Computed values

* Al2Ga3N5 (No. 44), cadmium substituting for gallium (Cd_Ga) (site 1 of 2), substituted fraction x = 1/15: PBEsol (remark: doubtful) total spin moment per cell 0.393 Bohr magnetons, maximum atom-resolved spin moment 0.085 Bohr magnetons